Simulation summary

When F at the O position next to an O-site vacancy in hafnium oxide (space group Pca2$_{1}$, orthorhombic) (charge 0, spin 1/2, on the O site with 3 Hf at a mean 2.10 Å and the O site with 4 Hf at a mean 2.18 Å, about C1 symmetry, nucleus: O with 3 Hf at 2.03 to 2.12 Å, 4.37 Å from the atom with the most spin) is calculated with DFT-HSE06 (remark: the electron may be partly the host's own), the isotropic ¹⁷O hyperfine constant A$_{iso}$ is -6.04 MHz, the axial component of the ¹⁷O hyperfine tensor, (A∥ − A$_{iso}$)/2 is -1.88 MHz, the ¹⁷O NQCC is 1.49 MHz, the asymmetry parameter η is 0.77, the local spin population from Voronoi analysis is 0.028 electrons and the s-orbital spin population in the atom's PAW sphere is 0.001 electrons.